Computed values

According to r²SCAN+D3(BJ), Mo1 S6 Te2 W2 Zr1 (#44) has a mean nearest-neighbour (NN) distance of molybdenum for a coordination number of 3 of 2.430 Å.